GGA-PBEsol run on MgTi₃ in No. 194 finished: shear modulus μ = 41 GPa, E-modulus = 107 GPa
r²SCAN run on MgSnO3 in Pbca finished: formation energy = -2.12 eV per atom
r²SCAN+rVV10 run on anti-PbCl2-type cesium selenide finished: shear modulus μ = 6 GPa, E-modulus = 15 GPa
r²SCAN run on CaFe2O4-type NaRh₂O₄ (remark: the magnetic order is undecided) finished: magnetic moment = 0.14 μ_B/atom
r²SCAN+rVV10 run on marcasite FeS2 in Pnnm finished: density = 4.97 g/cc, energy above the lowest-energy combination of other phases = -141 meV atom⁻¹, E_coh = 4.26 eV per atom [experimental value: density 4.9 g/cm³ (marcasite, specific gravity), cohesive energy 3.92 eV per atom (marcasite)]
HSE run on Sr₃Sn₂O₇ in No. 63 finished: theoretical lowest direct bandgap = 4.21 eV
r²SCAN+U, with HSE06's ε∞ run on MnAsO₄ (manganese(III) arsenate) in No. 14 finished: εs = 9.6
r²SCAN run on (1 1 1)-oriented V₆Ni₁₆Si₇ surface in No. 225 finished: surface energy = 2.27 J/m^2
HSE run on Sc₃Ga₅O₁₂ in No. 230 finished: theoretical lowest direct bandgap = 5.45 eV
evGW0 run on BiScO₄ in No. 13 finished: theoretical bandgap energy = 2.91 eV
r²SCAN with independent particles and G0W0's gap, where absorption reaches 1 per μm run on 4H-ZnS in P63mc, gap: G0W0, wavelength: 589, thickness: 500 finished: absorption onset (α = 1 μm⁻¹) = 3.74 eV
r²SCAN+rVV10 run on InGeTe in No. 166 finished: Λ50 at 300 K (phonon BTE, r2SCAN) = 85.6 nm, 4-phonon to total scattering rate ratio for heat-carrying modes (phonon BTE, r2SCAN, 300 K) = 17.3 %